DFT results

CdAlIO₆ (space group P3̄1c, no. 163)
functional: r2SCAN meta-GGA
distance to the next valence band: 0.00 eV